1. CsAu(N₃)₄ (space group C2/c, #15): r²SCAN mean Bader atomic volume of cesium 36.5 Å³, mean Bader atomic volume of gold 22.3 Å³, mean Bader atomic volume of nitrogen 15.0 Å³